We ran HISS on N_O near the Al$_2$O$_3$/GaN(0001) interface (1.1 Å into the amorphous Al2O3 from interface 1, the Ga face, (0001), of GaN against Al2O3, at a site bonded to 2 Al + 1 Ga) (remark: one site in one model; the glass itself may hold the carrier; includes a wider rearrangement of the stack; not converged with the cell's size; the same calculation in HSE06 missed its lab check) and found that its transition level above valence band of GaN (+4/+3) is 0.09 eV.
When N vacancy close to the GaN(1$\bar{1}$00)/SiO$_2$ interface (1.7 Å into the GaN from interface 1, at a site bonded to 4 Ga) is calculated with TASK (remark: one site in one model; one charge is only metastable; the same calculation in HSE06 missed its lab check), the transition level above valence band of GaN (-2/-3) is 4.18 eV.